Calculated properties

compound & symmetry & system & method & remark & result & experimental value \\
\hline
ordered Cs$_{1.5}$Na$_{0.5}$Mo$_{0.5}$W$_{0.5}$O$_{4}$ & P3m1 & biaxial ε$_{∥}$ = +0.5%, (0001) plane & DFT (PBEsol) & - & calculated direct gap E$_{g}$,dir 4.697 eV & - \\
Nb$_{2}$O$_{6}$TaW & R3 & - & PBEsol+DMFT & - & maximum dynamically screened moment of a d shell in the paramagnetic state 0.336 Bohr magnetons; max. d-shell μ$_{inst}$ 1.579 Bohr magnetons; mass enhancement m*/m 1.151 & - \\
palladinite (palladium(II) oxide) & - & uniaxial strain ∥ [001]: +1% & HSE06 hybrid DFT & - & calculated bandgap energy 0.92 eV & unstrained PdO (P42/mmc): optical gap = 0.6 eV (298 K, diffuse reflectance) \\
Ga$_{2}$NTi$_{6}$ & I4/mmm & - & BLYP & - & calculated bandgap energy 0.00 eV & - \\
Pt2Mo-type Ni$_{2}$V & - & biaxial ε$_{∥}$ = -1.6%, (010) plane & DFT (PBEsol) & - & N(E) within ~0.2 eV of E$_{F}$ 0.821 states/eV per atom; average v$_{F}$ 3.697 10⁵ m/s; strain energy per atom 4.192 meV atom⁻¹; mean in-plane stress σ$_{∥}$ (positive = tensile) -3.977 GPa & - \\
Ga3AlN2As2 & P3m1 & - & r2SCAN meta-GGA & - & unit-cell edge length a 3.556 Å; lattice constant c 11.97 Å; theoretical density 5.244 g/cm³; average nearest-neighbour interatomic distance 2.089 Å & - \\
MgS$_{3}$Sn & R-3 & - & r²SCAN+D3(BJ) & - & electron band mass 0.67 m0 & - \\
ordered Ga$_{0.25}$Al$_{0.75}$As$_{0.25}$Sb$_{0.75}$ & R3m & uniaxial strain ∥ [1-100]: -3% & AM05 & doubtful: the gap is so narrow that the bands may be crossed or inverted & calculated bandgap energy 0.12 eV & - \\
Al2CO & I-42d & - & PET-OMat-S (machine-learned potential) & without LO-TO splitting & top zone-centre optical mode 786 1/cm & - \\
ordered Ba$_{0.5}$Sr$_{0.5}$La$_{2}$ZnO$_{5}$ & I422 & - & DFT (PBEsol) & - & electron band mass 0.85 m0 & - \\
MnNb$_{5}$ & Cmmm & - & DFT (PBEsol) & - & N(E) within ~0.2 eV of E$_{F}$ 0.950 states/eV per atom; isotropic shear modulus μ (Hill approximation) 46.81 GPa; E$_{Hill}$ 130.1 GPa; Hill-averaged Poisson ratio 0.389; speed of sound (longitudinal, polycrystalline) 5.410 km/s; polycrystalline shear wave velocity 2.304 km/s & - \\
CsRbTeF6 & P3 & - & DFT (PBEsol) & - & ε$_{s}$ 9.3 & - \\